Computed values

Compound, System, Functional, Remark, Result
"freestanding HfO2 membrane with (112) faces and 16 cation layers, derived from the tetragonal P42/nmc polymorph", "indexed on a 3.6 × 3.6 × 5.2 Å cell, bare, held to its symmetry", r2SCAN+rVV10, not checked against measurements; keeps its phase only while its symmetry is held, mean bond length of O bound to 3 cations (at the surface) 2.16 Å; mean Bader charge of O bound to 3 cations (at the surface) -1.31 e
a free-standing (001) film of 6 cation layers cut from polar orthorhombic (Pca21) ZrO2, "polar axis c, with 2 H2O taken up on each face per 27 Å² cell, faces named by its polarization as cut", r2SCAN+rVV10, "not checked against measurements; the film left that phase as it relaxed, and what it became depends on the search", mean bond length of O bound to 3 cations (at the polarization's negative face) 2.09 Å; mean Bader charge of O bound to 3 cations (at the polarization's negative face) -1.30 e; mean bond length of OH bound to 2 cations (at the polarization's negative face) 2.21 Å; mean Bader charge of OH bound to 2 cations (at the polarization's negative face) -0.70 e